[HSE] ordered In0.8Ga0.2N (Imm2), (100) facet, 5.2 Å thin film: ionization energy = 5.6 eV
[HISS+SOC] CsMgTlCl6 (cesium magnesium thallium chloride) (P312), (11-20) facet, 9.9 Å thin film: ionization energy = 8.5 eV
[r²SCAN] Ca2MnBr6 (calcium manganese bromide), Se on the Br site (Se_Br) (next to 2 Ca and 1 Mn) in a sheet, site fraction 1/18 (remark: doubtful): ionization energy = 6.7 eV
[rev-vdW-DF2] InGaNAs (Cm), (010) facet, 5.5 Å thin film: ionization energy = 5.0 eV
[r²SCAN] TiGeO4 (I-4m2), (100) facet, 7.4 Å thin film: ionization energy = 7.6 eV
[r2SCAN-L] MgAl2GeN4 (I-42m), (100) surface, 11.3 Å film: ionization energy = 6.0 eV
[GGA-PBEsol] LaAgF4 (lanthanum silver fluoride) (P4/mmm), (101) facet, 6.6 Å thin film: ionization energy = 6.1 eV
[r2SCAN+rVV10+SOC] 14H-PbI2, 2D form, layer number N = 1: ionization energy = 6.5 eV
[HSE] CdHg2SeTe2 (Cmc21), (100) facet, 13.5 Å thin film: ionization energy = 5.7 eV
[r²SCAN] RaAs2O6 (P-31m), (10-11) surface, 3.5 Å film: ionization energy = 6.9 eV
[LDA] K5H3F2 (C2/m), (110) facet, 14.6 Å thin film: ionization energy = 3.7 eV
[BEEF-vdW] BaMo2F8 (Immm), (010) surface, 12.5 Å film (remark: not the ground state): ionization energy = 5.4 eV
[HSE] TlHfS2F (P21/m), (010) facet, 12.7 Å thin film: ionization energy = 6.1 eV
[r²SCAN] Cs2MgCl4 (I4/mmm), (100) surface, 10.1 Å film: ionization energy = 5.9 eV
[HSE] orthorhombic TlO4Cl, (100) facet, 9.3 Å thin film: ionization energy = 8.3 eV
[r²SCAN] Sr2P2O7 (C2/m), (110) surface, 11.4 Å film: ionization energy = 5.9 eV